non-SCC DFTB (tight binding) gives a (1 0 0)-oriented surface of stishovite (SiO2) [P42/mnm, no. 136] (19.0 Å thin film) a surface energy of 0.9 J/m2. When SiO2 (amorphous) is measured, the mean surface energy is 0.27 J/m² (surface enthalpy).
PBE+D3(BJ) predicts that Mg2Ge3O8 (1 0 0) [C2/m, no. 12] (4.9 Å thin film) (remark: doubtful: it includes the strain energy of another functional's geometry) has a surface energy of 1.3 J/m2.
PBEsol gives ZrCo2Si2 (1 0 0) [I4/mmm, no. 139] (3.7 Å thin film) a surface energy of 2.7 J/m2.
PBE predicts that HgK4P2 (11-20) [R-3m, no. 166] (11.2 Å thin film) (remark: doubtful: it includes the strain energy of another functional's geometry) has a surface energy of 0.3 J/m2.
LDA gives the (10-10) surface of wurtzite InP [P63mc] (3.6 Å film) a surface energy of 0.6 J/m2. Measurements on InP (F-43m) find a surface energy of 0.86 J/m² ((110) face, fracture surface energy).
PET-OMat-S (machine-learned potential) gives NiPtFe (11-20) [P3m1, no. 156] (5.3 Å thin film) a surface energy of 2.2 J/m2.
PET-OMat-S (machine-learned potential) gives the (10-10) surface of Pd2Si [P-62m] (11.1 Å film) a surface energy of 1.4 J/m2.
r2SCAN+D3(BJ) predicts that Al3Cu2 (10-11) [R-3m, no. 166] (9.8 Å thin film) (remark: doubtful: it includes the strain energy of another functional's geometry) has a surface energy of 1.5 J/m2.
r2SCAN predicts that the (110) surface of BN [F-43m] (11.5 Å film) (remark: doubtful: it includes the strain energy of another functional's geometry) has a surface energy of 2.9 J/m2.
MACE-MPA-0 (machine-learned potential) predicts that Zr2HfN3 (0 1 0) [C2/m, no. 12] (14.4 Å thin film) has a surface energy of 2.5 J/m2.
r2SCAN+rVV10 predicts that MgSiP2 (0 1 0) [Pna21, no. 33] (4.0 Å thin film) (remark: doubtful: it includes the strain energy of another functional's geometry) has a surface energy of 0.8 J/m2.
MACE-MPA-0 (machine-learned potential) predicts that CoTiSi (0 1 0) [Pnma, no. 62] (3.7 Å thin film) has a surface energy of 2.3 J/m2.